Computed values

According to r²SCAN+rVV10, a free-standing (110) film of 8 cation layers cut from monoclinic (P21/c) HfO2 (with 3 H2O taken up on each face per 38 Å² cell) (remark: not checked against measurements) has a mean bond distance from surface O to its 3 nearest-neighbor cations of 2.08 Å, an average Bader charge of surface O_3c of -1.30 e, an average metal–OH bond length of surface μ_1-OH of 2.10 Å, a mean Bader charge of surface μ_1-OH of -0.69 e, a mean bond distance from surface OH to its 2 neighbouring cations of 2.14 Å and a ⟨q<sub>Bader</sub>⟩ of μ_2-OH at the surface of -0.68 e.